First-principles data

[Hf(OH)6]²⁻(aq) + C3H4O4(aq) ⇌ [Hf(C3H2O4)(OH)4]²⁻(aq) + 2 H2O (ligand, in any protonation state: malonate) was studied in LC-ωPBE-D3(BJ)/SMD//B3LYP-D4 with no outer waters (remark: not checked against measurements, and ωB97M-V/SMD's mean absolute error on binding constants is 8.1 log units), where its log K at 25 °C equals 22.0.

Within r2SCAN molecular dynamics, the recoil ejection of Cl from the surface of initially bare monoclinic HfO2(-111), then modified (O replaced by 2 Cl: 0.8 per nm²) (kick along the outward normal to the Cl atom, which has 2 Cl-Hf bonds to the surface and lies 0.20 Å below the highest atom, 1.31 nm² cell at 0 K, one trajectory after a recoil of 6.731 eV) (remark: the fragment may still share charge with the slab where its flight was stopped) is found to have a height gained by the chlorine atom after 80.31 fs of 3.54 angstrom.

Within r²SCAN, a Ga atom (bonded to 4 O at 1.77 to 1.90 Å) in amorphous In-Ga oxide (In:Ga = 1:1) (defect-free, quenched sample 4) (remark: such values missed their lab check; a learned potential made the glass) is found to have a ⁷¹Ga QCC (C_Q) of -21.7 MHz and an EFG asymmetry parameter η of 0.62.

Within rev-vdW-DF2//PBE0-D3(BJ), the gas-phase reaction Ir(EtCp)(cod) → Ir(cyclo[C(CH2)CHCHCHCH])(cod) + CH3 (cod: 1,5-cyclooctadiene) (remark: not checked against measurements) is found to have a ΔrH(298 K) of 316.5 kJ mol⁻¹.